Calculated properties

At the PBE0@PBE level, the (010) ordered Sn0.5Ge0.5O2 surface (space group P21/c) (9.4 Å slab) shows a calculated band gap of 3.8 eV.

At the GGA-PBEsol level, the (110) surface of TiCu (space group P4/mmm) (7.4 Å film) shows a calculated band gap of 0.0 eV.

According to GGA-PBE, Ag5In3 (space group P-3m1) has a lattice constant a of 3.117 Å, a lattice constant c of 20.09 Å, a density of 8.677 g/cm³, a mean distance to the nearest neighbour of 2.971 Å and a shortest distance between two atoms of 2.896 Å.

According to GGA-PBE, the (010) surface of TiGeO4 (space group Cmmm) (9.8 Å film) has an ionization energy of 7.4 eV.